Simulation summary

r²SCAN gives a neutral Ge vacancy in LaPdZnGe2 (I-4m2) (25-atom cell) a DOS near EF (about ±0.4 eV) of 0.367 states/eV per atom. r²SCAN gives a neutral Al vacancy (site 1 of 2) in WAlN2 (P3m1) (32-atom cell) a DOS near EF (about ±0.4 eV) of 0.269 states/eV per atom.